DFT results

Q: What does HSE give for rhombohedral CsRbO in R$\bar{3}$m?
A: The ΔE$_f$ is -0.88 eV/atom.

Q: What does GGA-PBE give for trigonal Ba$_2$SrV$_2$O$_8$ in P$\bar{3}$?
A: The ΔE$_f$ is -2.81 eV/atom.

Q: What does r²SCAN give for hexagonal CsV$_3$Pb$_4$Bi in P6/mmm?
A: The ΔE$_f$ is -0.02 eV/atom.

Task: estimate the r2SCAN+rVV10 result for rhombohedral Na$_2$LaIO$_6$ in R$\bar{3}$.
Answer: ΔE$_f$ -1.84 eV/atom

Task: estimate the r²SCAN result for tetragonal KLaCuO$_2$(CO$_3$) in P4bm.
Answer: ΔE$_f$ -2.13 eV/atom

Q: What does r2SCAN+rVV10 give for trigonal SrSO$_4$·H$_2$O in P3$_2$?
A: The ΔE$_f$ is -2.00 eV/atom.

Q: What does r²SCAN give for Ba2TaMoO6 in P-6m2?
A: The ΔE$_f$ is -2.92 eV/atom.

Task: estimate the r²SCAN result for tetragonal ThFe$_2$Si$_2$ in I4/mmm.
Answer: ΔE$_f$ -0.54 eV/atom

Q: What does r2SCAN+rVV10 give for hexagonal Ac$_5$Pt$_3$ in P6$_3$/mcm?
A: The ΔE$_f$ is -0.90 eV/atom.

Task: estimate the r²SCAN result for tetragonal LaFe$_2$Si$_2$ in I4/mmm.
Answer: ΔE$_f$ -0.48 eV/atom

Q: What does r²SCAN give for orthorhombic ReCoSi in Cmcm?
A: The ΔE$_f$ is -0.28 eV/atom.

Q: What does r²SCAN give for orthorhombic Y$_3$SiTe$_6$ in Cccm?
A: The ΔE$_f$ is -1.30 eV/atom.

Q: What does r2SCAN+rVV10 give for trigonal Hf$_4$B$_4$Bi$_3$ in P3m1 (spin-paired calculation)?
A: The ΔE$_f$ is -0.61 eV/atom.

Task: estimate the r²SCAN result for cubic perovskite BaPuO$_3$.
Answer: ΔE$_f$ -3.29 eV/atom
In the lab, BaPuO3 (phase not stated) shows a formation enthalpy of -1654.2 kJ/mol (single crystal, 298 K, calorimetry).

Q: What does r2SCAN+rVV10 give for monoclinic FeVTe$_3$ in P2$_1$/m?
A: The ΔE$_f$ is -0.30 eV/atom.

Task: estimate the r²SCAN result for tetragonal LiFe$_4$Al$_8$ in I4/mmm.
Answer: ΔE$_f$ -0.23 eV/atom